First-principles data

B2 RuAl in Pm-3m, Y on Ru's site / DFT-PBEsol (remark: not checked against measurements) / elastic dipole P, with P_ij = P δ_ij (positive for expansion of the host) 18.7 eV
Cu in Fm-3m, Co on Cu's site next to a vacancy of Cu, in the lowest form on its migration path / DFT (r2SCAN) (remark: a rival form or path lies close; the same calculation in PBEsol missed its lab check) / elastic dipole P, with P_ij = P δ_ij (positive for expansion of the host) -3.4 eV
rock-salt NTi, Ta dopant on a Ti site (Ta_Ti) / DFT-PBEsol (remark: not checked against measurements) / elastic dipole P, with P_ij = P δ_ij (positive for expansion of the host) 5.2 eV
Si-I, Mo interstitial defect (Moᵢ), most stable geometry for each charge state / hybrid DFT (HSE06) / elastic dipole P at charge 0, with P_ij = P δ_ij (positive for expansion of the host) 1.7 eV
3C-GaP, missing P atom (v_P), most stable geometry for each charge state / hybrid DFT (HSE06) (remark: not checked against measurements) / isotropic elastic dipole in charge state +3 with the Fermi level at the VBM (positive for lattice expansion) 12.2 eV
C in Fd3̄m, Tc substitutional (Tc_C), most stable geometry for each charge state / hybrid DFT (HSE06) / isotropic elastic dipole in charge state -1 with the Fermi level at the VBM (positive for lattice expansion) 38.5 eV
fcc Co, Ni substitutional (Ni_Co) / DFT-PBEsol (remark: the same calculation in RPBE missed its lab check) / elastic dipole P, with P_ij = P δ_ij (positive for expansion of the host) -0.2 eV
3C-Ag, Re substitutional (Re_Ag) / DFT (r2SCAN) (remark: the same calculation in PBEsol missed its lab check) / elastic dipole P, with P_ij = P δ_ij (positive for expansion of the host) -1.2 eV
Mo in Im-3m, vanadium (V, which isn't a vacancy) on Mo's site / RPBE (remark: the same calculation in PBEsol missed its lab check) / elastic dipole P, with P_ij = P δ_ij (positive for expansion of the host) -3.6 eV
alpha-Ta, Mg substitutional (Mg_Ta) / DFT-PBEsol (remark: this method missed its lab check) / elastic dipole P, with P_ij = P δ_ij (positive for expansion of the host) 2.0 eV
fcc Ni, vanadium substitutional / RPBE (remark: this method missed its lab check) / elastic dipole P, with P_ij = P δ_ij (positive for expansion of the host) 1.4 eV
rock-salt CTi in Fm3̄m, Rh dopant on a Ti site (Rh_Ti) / DFT-PBEsol (remark: not checked against measurements) / elastic dipole P, with P_ij = P δ_ij (positive for expansion of the host) -0.8 eV
3C-SiC in F-43m, Nb on Si's site, in its lowest form at each charge / DD-r2SCAN (remark: not checked against measurements) / isotropic elastic dipole in charge state +1 with the Fermi level at the VBM (positive for lattice expansion) 10.6 eV
face-centered cubic Al, Be substitutional (Be_Al) / RPBE (remark: the same calculation in PBEsol missed its lab check) / elastic dipole P, with P_ij = P δ_ij (positive for expansion of the host) -3.7 eV
diamond-cubic Ge, Zn substitutional (Zn_Ge), most stable geometry for each charge state / hybrid DFT (HSE06) / isotropic elastic dipole in charge state -2 with the Fermi level at the VBM (positive for lattice expansion) 1.4 eV
face-centered cubic Ir, Sb substitutional (Sb_Ir) / DFT (r2SCAN) (remark: the same calculation in PBEsol missed its lab check) / elastic dipole P, with P_ij = P δ_ij (positive for expansion of the host) 11.8 eV
W in Im-3m, Ti on W's site / DFT-PBEsol (remark: this method missed its lab check) / elastic dipole P, with P_ij = P δ_ij (positive for expansion of the host) -1.3 eV
zinc-blende Si₀.₅Ge₀.₅ in F4̄3m, P dopant on a Si site (P_Si), atomically ordered alloy, global-minimum geometry for each charge state q / DD-r2SCAN (remark: the same atoms are lower as another defect; not checked against measurements) / isotropic elastic dipole in charge state +1 with the Fermi level at the VBM (positive for lattice expansion) -0.4 eV
fluorite-type NiSi₂, N dopant on a Si site (N_Si) / RPBE (remark: not checked against measurements) / elastic dipole P, with P_ij = P δ_ij (positive for expansion of the host) -6.9 eV
CsCl-type AlNi, Sn dopant on an Al site (Sn_Al) / DFT (r2SCAN) (remark: not checked against measurements) / elastic dipole P, with P_ij = P δ_ij (positive for expansion of the host) 8.2 eV
rock-salt CTa, In dopant on a Ta site (In_Ta) / DFT (r2SCAN) (remark: not checked against measurements) / elastic dipole P, with P_ij = P δ_ij (positive for expansion of the host) 8.9 eV
Rh in Fm-3m, Al on Rh's site / RPBE (remark: the same calculation in PBEsol missed its lab check) / elastic dipole P, with P_ij = P δ_ij (positive for expansion of the host) -0.3 eV
Pt in Fm-3m, Re on Pt's site / RPBE (remark: the same calculation in PBEsol missed its lab check) / elastic dipole P, with P_ij = P δ_ij (positive for expansion of the host) -2.0 eV
MgO in Fm3̄m, Zr dopant on a Mg site (Zr_Mg), most stable geometry for each charge state / DFT (r2SCAN) (remark: not checked against measurements) / isotropic elastic dipole in charge state +2 with the Fermi level at the VBM (positive for lattice expansion) 11.2 eV